{"compound": "3C-SiC", "space_group": "F-43m", "system": "Fe on C's site, neutral, Fe relaxed off the site, like an interstitial beside a vacancy, 1e20 defects/cm³", "method": "r²SCAN + T-matrix and Boltzmann transport", "remark": "this method missed its lab check", "average phonon-defect scattering rate at 2 THz due to force-constant changes only [ns⁻¹]": 0.55, "average phonon-defect scattering rate at 3 THz due to force-constant changes only [ns⁻¹]": 4.4, "average phonon-defect scattering rate at 4 THz due to force-constant changes only [ns⁻¹]": 40, "average phonon-defect scattering rate at 6 THz due to force-constant changes only [ns⁻¹]": 67, "average phonon-defect scattering rate at 8 THz due to force-constant changes only [ns⁻¹]": 130, "average phonon-defect scattering rate at 12 THz due to force-constant changes only [ns⁻¹]": 130}